r2SCAN with HSE06 band edges gives a largely disordered Ta₃Ba gate on a-ZrO₂, with 7 O/nm² at the interface (remark: a learned potential made the glass; doubtful) a p-SBH of 4.345 eV.
r2SCAN+rVV10 predicts that Ru(0001) in contact with rutile-structured TiO₂(110) has an interfacial distance of 1.77 angstrom.
r2SCAN+rVV10 with HSE06 band edges gives SrZn₂As₂(0001) covered by PrCuS₂(001) (remark: 4f levels left out) a VBM of PrCuS₂ relative to SrZn₂As₂ of -0.93 eV and a CBM of PrCuS₂ relative to SrZn₂As₂ of 0.04 eV.
r2SCAN+rVV10 predicts that Ag(110) on a Cu₂CdSiS₄(010) substrate has a shortest distance across the interface of 2.57 angstrom and an interface dipole of -0.38 eV.
DFT (r2SCAN) gives AuCu on 6H-SiC(000-1) an interface energy of 1.66 J/m².
r2SCAN+rVV10 predicts that R-3m LiPb(01-12) on P21/c As2Se3(010) (remark: this method failed a lab check: work of separation) has a work of interfacial separation of 0.54 J/m².
r2SCAN+rVV10 gives YGe(001) on a MgGeP₂(110) substrate (remark: this method failed a lab check: work of separation) a work of interfacial separation of 1.53 J/m².
DFT (r2SCAN) predicts that interstitially incorporated F at the TiSi₂(311)/Si(111) interface, TiSi₂ in the C54 phase (sheet concentration of 1.3×10¹⁴ atoms/cm²) (remark: another sort of site lies lower; the contact is strongly strained; an idealized interface; this method failed its lab check) has a segregation energy relative to bulk silicon of -1.37 eV, a segregation energy from bulk C54-TiSi₂ of -2.09 eV and a ΔE_part (C54-TiSi₂ − Si) of 0.72 eV.
DFT (r2SCAN) predicts that Se in place of As at the interface of Al(001) on GaAs(001), ending in As (1.56×10¹⁴ per cm²) (remark: an idealized interface; this method failed its lab check on Si and Ge) has an electron Schottky barrier height of 0.16 eV and a barrier height for hole injection from the contact of 0.80 eV.
DFT (r2SCAN) predicts that the a-Si₀.₆Ta₀.₄O₁.₈₉N₀.₂₁/4H-SiC interface (remark: a learned potential made the glass) has a density of the dielectric of 4.158 g cm⁻³ and an electronic contribution to the insulator's dielectric constant of 2.852.
HSE06 + spin-orbit coupling predicts that the junction between Ge and Al₀.₈₇₅Ga₀.₁₂₅As₀.₆₈₇₅P₀.₃₁₂₅, pseudomorphic on Ge(110) (remark: this method failed a lab check: barrier for electrons) has a CBM of Al₀.₈₇₅Ga₀.₁₂₅As₀.₆₈₇₅P₀.₃₁₂₅ relative to Ge of -0.017 eV.
r2SCAN+rVV10 with HSE06 band edges gives Ni₃Se₂(101̄1)/SnF₃(100) (remark: this method failed a lab check: a barrier's change between two metals on one substrate) an n-SBH of 1.06 eV and a p-SBH of 2.91 eV.
r2SCAN+rVV10 predicts that Lu(101̄0) on a HfH₂(101) substrate has a work of interfacial separation of 2.59 J/m², a shortest distance across the interface of 2.08 angstrom and a contact potential Vc of -0.14 eV.
r2SCAN+rVV10 predicts that Ta₂AlC(0001) on a zinc-blende BN(110) substrate has a shortest distance across the interface of 2.10 angstrom and an interface dipole of -0.15 eV.
r2SCAN+rVV10 gives Pt(001) in contact with LaOBr(001) an interfacial distance of 2.53 angstrom.
r2SCAN with HSE06 band edges gives a crystalline Ni₃W gate on a-ZrO₂, with 2 O/nm² at the interface (remark: a learned potential made the glass; doubtful) a p-SBH of 3.573 eV.